DFT results

According to HSE06 hybrid DFT, C30H32N2 (space group P-1, No. 2) has a computed Eg of 4.73 eV.